First-principles data

- ordered Mg₀.₅Zn₀.₅O (P3m1, #156), P3m1 order with 33% unlike pairs: rigid-ion Morse (force field) energy relative to the P3m1 ordering with 17% unlike pairs -0.125 meV atom⁻¹
- ordered In₀.₅Al₀.₅P (P3m1, #156), P3m1 order with 33% unlike pairs: GGA-PBEsol energy relative to the P3m1 ordering with 17% unlike pairs -1.717 meV atom⁻¹